{"formula": "4H-SiC", "case": "carbon–carbon defect pair (C_Si–C_Si), 4H polytype, charge +1, spin 1/2, on the quasi-cubic site of Si and the quasi-cubic site of Si, about C1 symmetry, nucleus: C with 4 C at 1.56 to 1.67 Å, part of the defect, 1.56 Å from the atom with the most spin", "xc": "r2SCAN on HSE06 geometries", "remark": "in a test radical the isotropic part was over 25% off the all-electron value", "carbon-13 contact hyperfine coupling [MHz]": -22.2, "anisotropic ¹³C HFC A_aniso (A∥ = A_iso + 2A_aniso) [MHz]": 0.63}
{"formula": "cubic diamond (C)", "case": "substitutional vanadium dopant, charge 0, spin 1/2, about D2d symmetry, nucleus: C with 4 C at 1.51 to 1.56 Å, 2.56 Å from the atom with the most spin, mean of 4 alike", "xc": "r2SCAN on HSE06 geometries", "remark": "in a test radical the isotropic part was over 25% off the all-electron value", "carbon-13 contact hyperfine coupling [MHz]": 0.67, "anisotropic ¹³C HFC A_aniso (A∥ = A_iso + 2A_aniso) [MHz]": 0.93}